Computed values

| Compound | Symmetry | System | Method | Remark | Result |
|---|---|---|---|---|---|
| O vacancy near the interface of SiO2 on Si3N4 (model 2) | - | 2-coordinated site (all Si) in amorphous SiO<sub>2</sub>, 4.2 Å away from interface 1 | HSE06 | one site in one model; one charge is only metastable; this method missed its lab check; includes rebonding | configuration coordinate displacement ΔQ for the +2/0 transition 14.9 amu^½ Å |
| Mn substituting for Cu at the Σ5 (310)[001] symmetric tilt grain boundary in fcc Cu | - | one Mn atom per 0.20 nm² of boundary, pulled along its normal at 0 K with the lateral lattice held, 40-site bicrystal 3.6 Å across at its narrowest with boundaries 12 Å apart, strain counted from the clean bicrystal's length, tension positive | PBEsol | - | stress along the loading direction at 18% strain 19.9 GPa; stress along the loading direction at 19.5% strain 20.2 GPa; stress along the loading direction at 20.25% strain 20.3 GPa |
| monoclinic ZrO2 | P21/c | Pd on Zr's site, net spin 1 μB at charge -1 and 0 μB at charge -2, in a metastable form at charge -1 | HISS | such values missed their lab check | classical (Franck-Condon) emission energy for radiative electron capture at charge -1 2.31 eV; vertical optical ionization energy, electron to the conduction band, initial charge state -2 4.81 eV |
| amorphous In-Ga-O with In:Ga = 2:1 | - | O atom (neighbours In at 2.00 Å (which has 5 O), In at 2.09 Å (5 O), In at 2.13 Å (6 O)), quenched sample no. 7, free of defects | r2SCAN | not checked against measurements; a learned potential made the glass | O 1s XPS binding energy shift (initial-state approximation) referenced to the mean of all O sites in the defect-free film -0.58 eV |
| amorphous In-Ga-Zn oxide (In:Ga:Zn = 3:2:1) | - | O atom (bonded to 2 In and 1 Ga; 3.31 Å from the defect) at an O vacancy holding one H (charge -1; as H on metal; the missing O was bonded to 2 In and 1 Ga; nearest metals Ga at 1.7 Å, In at 1.8 Å, In at 2.2 Å, Ga at 3.1 Å and Ga at 3.4 Å) | LAK on r2SCAN geometries | such values missed their lab check; a learned potential made the glass; it may ionize in a larger cell; metals trap two of the electrons, and in HSE06 such forms are almost never as stable as charge +1 | NQCC C_Q for ¹⁷O 5.22 MHz |
| hexagonal GeO<sub>2</sub> | - | Si<sub>Ge</sub>-Hf<sub>Ge</sub> pair, charge 0, C1 symmetry, atom: the defect's Si, with 4 O as neighbours | r2SCAN | - | highest single-atom vibrational wavenumber with all other atoms frozen 707 cm-1; single-atom vibrational frequency along the axis of intermediate stiffness with all other atoms frozen 651 cm-1; Einstein-oscillator wavenumber ν̃_E for one atom vibrating along its axis of smallest force constant in an otherwise rigid lattice 645 cm-1 |
| ordered Mg<sub>0.75</sub>Cd<sub>0.25</sub>Te | P-43m | point defect As<sub>Mg</sub>, ordered phase of the alloy | r2SCAN+rVV10 | - | r<sub>min</sub>(As–Te), charge state q = 0 2.80 Å; displacement of As from the lattice site in charge state 0 0.67 Å; r<sub>min</sub>(As–Te), charge state q = -1 2.81 Å; displacement of As from the lattice site in charge state -1 1.16 Å; r<sub>min</sub>(As–Te), charge state q = -2 2.66 Å; displacement of As from the lattice site in charge state -2 2.08 Å |
| polar orthorhombic (Pca21) ZrO<sub>2</sub> with Se on 1.56% of the anion sites | - | zero stress, Zr<sub>32</sub>O<sub>63</sub>Se supercell, lowest-energy unconstrained polarization switching path found for 32 formula units | r2SCAN+rVV10 | - | transition-state cell volume normalised by the number of cation sites 34.23 Å³; computed band gap E<sub>g</sub> (at the transition state) 3.21 eV |
| interstitial Na in amorphous Ru<sub>50</sub>Ti<sub>50</sub> | - | largest-void insertion with ionic relaxation, mean of the per-site values | PBEsol on r2SCAN geometries | the same calculation in r2SCAN missed its lab check; a learned potential made the glass; single hops understate the barrier to diffusion | lowest single-hop migration barrier 0.76 eV |
| rhombohedrally stacked bilayer WSi<sub>2</sub>N<sub>4</sub> (AbBcBbA–BcCaCcB) | - | -4% in-plane biaxial strain, sites labeled bottom to top, uppercase for anions and lowercase for cations | rev-vdW-DF2 with spin-orbit coupling | not checked against measurements | VBM at K relative to the vacuum level above -5.574 eV; share of the VBM partial charge density in layer 1 from the bottom 100 %; share of the VBM partial charge density in layer 2 from the bottom 0.00 %; M-valley conduction band edge E<sub>c</sub> relative to the vacuum level on the upper side -3.238 eV; contribution of layer 1 from the bottom to the conduction band minimum 8 %; contribution of layer 2 from the bottom to the conduction band minimum 92 % |
| the transition state of the gas-phase oxygen transfer Ir(CH2CHCH2)(CO)2 + N2O → IrO(CH2CHCH2)(CO)2 + N2 | - | singlet path, step 2 of 2 | ωB97X-D3(BJ) | - | imaginary frequency magnitude 714 cm-1; length of the extra iridium-nitrogen bond connecting the two reaction partners 3.87 Å; Mayer bond index of the additional Ir–N bond joining the two reactants 0.12; total Hirshfeld charge of the reactant 1 fragment 0.23 e |
| anatase TiO2 with 1 Lu for Ti and 1 interstitial H in 16 formula units | - | lowest arrangement found, stress-free, space group Pm, the ideal anatase cell's axes a ≤ b | PBEsol | not checked against measurements; includes local shifts around the defects | mean polar off-centring of titanium along the a axis 0.006 Å; site-averaged Ti polar displacement δ<sub>b</sub> 0.000 Å; average Ti polar off-centering along c 0.003 Å; point-charge polarization with formal ionic charges 0.3 μC/cm2 |